Calculated properties

Within DFT-r2SCAN, Th₅Ge₄As [I4/m, No. 87] is found to have a minimum Th–Ge interatomic distance of 3.03 angstrom and a minimum Th–As interatomic distance of 3.04 angstrom. YbPuO₄ [R-3m, No. 166] was studied in r²SCAN+U, where its minimum Pu–O interatomic distance equals 2.12 angstrom and its minimum Yb–O interatomic distance equals 2.28 angstrom. Zn₂MnPuO₆ [C2/c, No. 15] was studied in r²SCAN+U, where its minimum Mn–O interatomic distance equals 1.92 angstrom, its minimum Zn–O interatomic distance equals 1.92 angstrom and its minimum Pu–O interatomic distance equals 2.08 angstrom. Sr₃Pt₄Zn₄ [Immm, No. 71] was studied in DFT-r2SCAN, where its minimum Pt–Zn interatomic distance equals 2.50 angstrom, its minimum Sr–Zn interatomic distance equals 3.28 angstrom and its minimum Sr–Pt interatomic distance equals 3.29 angstrom. Within DFT-r2SCAN, Ba3RhIn2 [C2/c] is found to have a minimum Rh–In interatomic distance of 2.64 angstrom and a minimum Ba–Rh interatomic distance of 2.91 angstrom. Within DFT-r2SCAN, Na₂WTe₄O₁₂ [C2/c, No. 15] is found to have a minimum W–O interatomic distance of 1.77 angstrom, a minimum Te–O interatomic distance of 1.85 angstrom and a minimum Na–O interatomic distance of 2.34 angstrom. Within DFT-r2SCAN, IrSi2 [Fm-3m] is found to have a minimum Ir–Si interatomic distance of 2.46 angstrom. Within DFT-r2SCAN, Sc4Pt2Sn [P63/mmc] is found to have a minimum Sc–Pt interatomic distance of 2.67 angstrom and a minimum Sc–Sn interatomic distance of 2.75 angstrom. CsK₃Zn₂Sn₂ [Pm, No. 6] was studied in DFT-r2SCAN, where its minimum Zn–Sn interatomic distance equals 2.58 angstrom, its minimum K–Sn interatomic distance equals 3.69 angstrom, its minimum K–Zn interatomic distance equals 3.75 angstrom and its minimum Cs–K interatomic distance equals 3.79 angstrom. Within DFT-r2SCAN, Mn₄ZnInN₂ [P-6m2, No. 187] is found to have a minimum Mn–N interatomic distance of 2.06 angstrom, a minimum Mn–Zn interatomic distance of 2.74 angstrom and a minimum Mn–In interatomic distance of 2.96 angstrom. Within DFT-r2SCAN, shandite Co₃InSnS₂ is found to have a minimum Co–S interatomic distance of 2.13 angstrom, a minimum Co–In interatomic distance of 2.67 angstrom and a minimum Co–Sn interatomic distance of 2.68 angstrom. Within DFT-r2SCAN, SrCF [C2/m, No. 12] is found to have a shortest C–C bond length of 1.25 angstrom and a minimum Sr–F interatomic distance of 2.49 angstrom. Sc3CoZn2 [P4/mmm] was studied in DFT-r2SCAN, where its minimum Sc–Co interatomic distance equals 2.75 angstrom and its minimum Sc–Zn interatomic distance equals 2.88 angstrom. Np₂H₂I₃Cl [P3m1, No. 156] was studied in r²SCAN+rVV10, where its minimum Np–H interatomic distance equals 2.34 angstrom, its minimum Np–Cl interatomic distance equals 2.88 angstrom, its minimum H–I interatomic distance equals 3.16 angstrom and its minimum Np–I interatomic distance equals 3.19 angstrom. Within DFT-r2SCAN, TaV₂Pt [Ama2, No. 40] is found to have a shortest V–V bond length of 2.46 angstrom, a minimum Ta–V interatomic distance of 2.47 angstrom and a minimum V–Pt interatomic distance of 2.72 angstrom. Na₄Ce₃SnS₈ [R-3m, No. 166] was studied in DFT-r2SCAN, where its minimum Ce–S interatomic distance equals 2.81 angstrom, its minimum Sn–S interatomic distance equals 2.88 angstrom and its minimum Na–S interatomic distance equals 2.92 angstrom. Within DFT-r2SCAN, ScAg₂Sn [P4/mmm, No. 123] is found to have a shortest Ag–Ag bond length of 3.00 angstrom and a minimum Sc–Sn interatomic distance of 3.00 angstrom. Within DFT-r2SCAN, MgNbOsGa [F-43m, No. 216] is found to have a minimum Mg–Ga interatomic distance of 2.72 angstrom, a minimum Mg–Nb interatomic distance of 2.72 angstrom and a minimum Nb–Os interatomic distance of 2.72 angstrom. Within DFT-r2SCAN, B2 YTl is found to have a minimum Y–Tl interatomic distance of 3.28 angstrom. BaMgGa [P-62m] was studied in DFT-r2SCAN, where its minimum Mg–Ga interatomic distance equals 3.03 angstrom and its minimum Ba–Ga interatomic distance equals 3.41 angstrom. RbRhH₄ [P-1, No. 2] was studied in DFT-r2SCAN, where its minimum Rh–H interatomic distance equals 1.57 angstrom and its minimum Rb–H interatomic distance equals 2.76 angstrom. TiNi₂Cu [I4/mmm, No. 139] was studied in DFT-r2SCAN, where its minimum Ni–Cu interatomic distance equals 2.54 angstrom and its minimum Ti–Ni interatomic distance equals 2.54 angstrom. Within DFT-r2SCAN, SrPt₂InSn [P2₁/m, No. 11] is found to have a minimum Pt–In interatomic distance of 2.68 angstrom, a minimum Pt–Sn interatomic distance of 2.68 angstrom and a minimum Sr–Pt interatomic distance of 3.08 angstrom. Mg₈In₂Ga [C2/m, No. 12] was studied in DFT-r2SCAN, where its minimum Mg–Ga interatomic distance equals 3.04 angstrom, its minimum Mg–In interatomic distance equals 3.06 angstrom and its shortest Mg–Mg bond length equals 3.06 angstrom. Tl₂Ag₂TiS₄ [P4₂/mcm, No. 132] was studied in r²SCAN+rVV10, where its minimum Ti–S interatomic distance equals 2.29 angstrom, its minimum Ag–S interatomic distance equals 2.53 angstrom and its minimum Tl–S interatomic distance equals 3.27 angstrom. Within r²SCAN+rVV10, FrSmZnSe3 [Cmcm] is found to have a minimum Zn–Se interatomic distance of 2.43 angstrom, a minimum Sm–Se interatomic distance of 2.90 angstrom and a minimum Fr–Se interatomic distance of 3.68 angstrom. Within r²SCAN+rVV10, KCuUSe4 [P21/m] is found to have a minimum Cu–Se interatomic distance of 2.34 angstrom, a minimum U–Se interatomic distance of 2.71 angstrom and a minimum K–Se interatomic distance of 3.20 angstrom. C₁₈H₁₆AuCl₂N₂P [P-1, No. 2] was studied in r²SCAN+rVV10, where its minimum Au–P interatomic distance equals 2.22 angstrom and its minimum Au–Cl interatomic distance equals 2.32 angstrom. Within DFT-r2SCAN, Mg2Ru12P7 [P-6] is found to have a minimum Ru–P interatomic distance of 2.19 angstrom and a minimum Mg–Ru interatomic distance of 2.85 angstrom. Within DFT-r2SCAN, LaScAl₂ [P4/mmm, No. 123] is found to have a minimum Sc–Al interatomic distance of 2.94 angstrom and a minimum La–Al interatomic distance of 3.32 angstrom. Within r²SCAN+rVV10, Ca₃LuSb₃ [Cc, No. 9] is found to have a minimum Lu–Sb interatomic distance of 3.04 angstrom and a minimum Ca–Sb interatomic distance of 3.09 angstrom. Within DFT-r2SCAN, MoSeBr [F-43m] is found to have a minimum Mo–Se interatomic distance of 2.45 angstrom and a minimum Mo–Br interatomic distance of 2.82 angstrom.